According to DFT (r2SCAN), TiTaMoIr in F-43m has a V/N of 15.7 Å³/atom.

According to PET-OMat-S (machine-learned potential), Ti3Ta2NbGe4 in Amm2 has a V/N of 16.4 Å³/atom.

At the hybrid DFT (HSE06) level, Ga6N5P in R3 shows a V/N of 12.7 Å³/atom.

At the DFT (r2SCAN) level, SrLuF5 in C2/c shows a V/N of 13.3 Å³/atom.

According to hybrid DFT (HSE06), CsRb3Hg4 in P1 has a V/N of 47.6 Å³/atom.

According to DFT (PBEsol), InBiS2 in P21/m has a V/N of 25.3 Å³/atom.

At the DFT (r2SCAN) level, Zn2Si2Bi3Sb in P1 shows a V/N of 29.7 Å³/atom.

At the hybrid DFT (HSE06) level, MoRh6Ga in P4/mmm shows a V/N of 13.7 Å³/atom.

At the DFT (r2SCAN) level, InAl4As3Sb2 in Imm2 shows a V/N of 26.5 Å³/atom.

According to DFT (PBEsol), MnV2Co6Ge3 in Immm has a V/N of 11.5 Å³/atom.

At the DFT (r2SCAN) level, CoCu3Al6 in P3m1 shows a V/N of 14.2 Å³/atom.

At the DFT (PBEsol) level, Cu3AgZn2Si2Te8 in C2 shows a V/N of 26.8 Å³/atom.